r2SCAN+rVV10 gives LaAgSe2 (P-421m) a heat of formation of -1.48 eV/atom.
GGA-PBEsol gives La5CuCd2 (I4/mcm) a heat of formation of -0.12 eV/atom.
GGA-PBEsol predicts that Ti2CdC MAX phase has a heat of formation of -0.60 eV/atom.
r²SCAN gives MgAl2GeN4 (I-42m) a heat of formation of -1.15 eV/atom.
r²SCAN predicts that Ba3SnS (R3c) has a heat of formation of -1.36 eV/atom.
r2SCAN+rVV10 predicts that La3RuN5 (I4/mcm) has a heat of formation of -1.07 eV/atom.
r2SCAN+U predicts that NiCr2O7 (P21/c) has a heat of formation of -1.55 eV/atom.
r²SCAN predicts that TiNbRe2 (Fm-3m) has a heat of formation of -0.44 eV/atom.
r²SCAN gives MoB3As5 (P63mc) a heat of formation of -0.11 eV/atom.
r²SCAN predicts that D022 TiAl3 (I4/mmm) has a heat of formation of -0.43 eV/atom. In experiments on it, the formation enthalpy is -149.6 kJ/mol, or -0.38763 eV/atom (from fcc Al and alpha-Ti).
r2SCAN+rVV10 predicts that AgScS2 (R3m) has a heat of formation of -1.43 eV/atom.
HSE predicts that KMo2O4 (P-1) has a heat of formation of -1.89 eV/atom.
r²SCAN predicts that Mn3FeAs4 (P-3m1) has a heat of formation of -0.33 eV/atom.
r2SCAN+rVV10 gives SrAs (P-62m) a heat of formation of -1.29 eV/atom.
r²SCAN predicts that Ag3Hg2In (P2/c) has a heat of formation of 0.02 eV/atom.
r2SCAN+rVV10 gives NaCuSeF (P4/nmm) a heat of formation of -1.38 eV/atom.
r2SCAN+U gives copper metavanadate (CuV2O6) (P-1) a heat of formation of -1.99 eV/atom.
r²SCAN gives CrB-type scandium monosilicide (Cmcm) a heat of formation of -0.87 eV/atom.
r2SCAN+rVV10 predicts that Ca2(O2)Cl2 (P-3m1) has a heat of formation of -2.39 eV/atom.
r2SCAN+rVV10 gives SrCuTeF (P4/nmm) a heat of formation of -2.14 eV/atom.
r2SCAN+rVV10 gives Cu2Te (Fm-3m) a heat of formation of 0.11 eV/atom. Experimentally, Cu2Te (hexagonal, P6/mmm) has a formation enthalpy of -41.8 kJ/mol (298 K).
HSEsol predicts that MgSi4C4 (R-3m) has a heat of formation of -0.22 eV/atom.
r2SCAN+rVV10 gives K4(O2)Cl2 (I4/mmm) a heat of formation of -1.70 eV/atom.
r²SCAN predicts that TiTaO3N (P21) has a heat of formation of -2.69 eV/atom.